[PBE] KFeS2 (space group C2/c, #15): theoretical largest spacing between adjacent energy levels near the Fermi level = 0.561 eV, theoretical energy gap between occupied and unoccupied states = 0.561 eV; vs lab value: band gap = 0.35 eV
[HSE06] HgZnSe2 (space group P63mc), (10-10) surface, 3.6 Å film: E_vac − E_CBM = 3.98 eV
[PBEsol+D3(BJ)] rh-In2O3(0001), 9.6 Å film: theoretical direct gap Eg,dir = 1.474 eV; vs lab value: bulk In2O3 (bixbyite, Ia-3): band gap = 2.9 eV
[PBE] NaO (space group P-62m), neutral Na vacancy (site 2 of 2), 36-atom cell, Na-rich: defect formation enthalpy ΔHf = 2.21 eV
[PBEsol] alpha-cristobalite-like CO2 (space group P41212), neutral Li interstitial, 24-atom cell: theoretical largest spacing between adjacent energy levels near the Fermi level = 3.064 eV, theoretical energy gap between occupied and unoccupied states = 0.000 eV
[rVV10] InSbSe3 (space group R3m, #160), free-standing 2D crystal, 1 layer (remark: doubtful): ionization potential (IP) = 5.98 eV
[PBE] Cd2SSe(11-20) (space group R3m, #160), 8.4 Å film: E_vac − E_CBM = 4.27 eV
[rVV10] alpha-Ga2O3(0001) (space group R-3c, #167), 9.0 Å film: E_vac − E_CBM = 4.26 eV; vs lab value: Ga2O3 (β): electron affinity = 4 eV (bulk)